DFT results

Formula, System, Method, Mean Born effective charge of Al [e], Mean Born effective charge of Hf [e], Mean Born effective charge of O [e], Mean Born effective charge of H [e]
monoclinic (P21/c) HfO2 with Al on 6.25% of cation sites and H on 3.12% of anion sites, "relaxed lattice parameters and positions (zero stress), one Hf30Al2O62H2 SQS, no configurational averaging", r2SCAN+rVV10, 3.37, 5.08, -2.54, -0.87